Computed values

Calculations on the surface reaction SiI2OCH(CH3)2_ads → CH3CH(CH3)O_ads + SiI2_ads at the Si/Ti-terminated (0001) surface of Ti5Si3 with RPBE//rev-vdW-DF2 (remark: the program warned about an electronic state; the saddle has no imaginary mode on a rigid slab) yield an Ea from the adsorbed reactant of 0.91 eV.

Calculations on an O atom (bonded to 1 Ga and 2 Zn; 3.28 Å from the defect) at an O vacancy holding one H (charge -1; as H on metal; the missing O was bonded to 3 Ga; nearest metals Ga at 1.5 Å, Ga at 1.9 Å, Ga at 2.0 Å, Zn at 2.5 Å and Zn at 3.4 Å) in non-crystalline Ga-Zn oxide of metal composition Ga:Zn = 1:2 with DFT-r2SCAN (remark: such values missed their lab check; a learned potential made the glass; it may ionize in a larger cell; metals trap two of the electrons, and in HSE06 such forms are almost never as stable as charge +1) yield a C_Q(¹⁷O) of 5.60 MHz and a quadrupole asymmetry parameter η of 0.75.